DFT results

amorphous InZnO_x (In/Zn = 5/1), O atom (neighbours In at 2.12 Å (which has 5 O), In at 2.19 Å (4 O), In at 2.33 Å (5 O), Zn at 2.37 Å (4 O); 2.43 Å from the defect) at an O vacancy (charge +2; the missing O was bonded to 3 In; nearest metals In at 2.3 Å, In at 2.5 Å, In at 2.8 Å, In at 3.2 Å and In at 3.2 Å); HSE06 ΔSCF on r2SCAN geometries (remark: not checked against measurements; a learned potential made the glass; without the cell's charged background, about 0.2 eV higher per unit of positive charge); core-level O 1s binding-energy shift (relative to its element's mean in the defect-free film) 1.14 eV
alpha-Al2O3 (space group R-3c), point defect Tc_Al, charge -1, spin 1/2, about C3 symmetry, nucleus: Al with 6 O at 1.85 to 2.00 Å, 3.54 Å from the atom with the most spin, mean of 3 alike; hybrid DFT (HSE06) (remark: the isotropic part lacks core polarization); isotropic ²⁷Al hyperfine coupling a 3.71 MHz; axial ²⁷Al hyperfine coupling b (A∥ = a + 2b) 0.65 MHz
SiBr2N(CH3)2* → N(CH3)2* + SiBr2* on the Si-terminated HfSi(210) surface (b < c < a); harmonic transition-state theory on r2SCAN+rVV10//rev-vdW-DF2 (remark: the same calculation in rev-vdW-DF2 missed its lab check on barriers; the barrier may be far too high, as the path may not begin at the reactant's lowest pose); log10 of the backward rate constant in s⁻¹ (300 °C, per site at unit coverages) 0.6
amorphous Ga-Zn oxide (Ga:Zn = 1:5), O atom (bonded to 1 Ga and 2 Zn; 3.26 Å from the defect) at interstitial H (charge -1; as H on metal; nearest metals Zn at 1.6 Å, Zn at 1.7 Å, Zn at 2.5 Å, Zn at 3.0 Å and Ga at 3.0 Å); HSE06 on r2SCAN geometries (remark: such values missed their lab check; a learned potential made the glass; usually not the lowest form at this charge; includes a lasting rearrangement of the glass); quadrupole coupling C_Q of ¹⁷O 4.57 MHz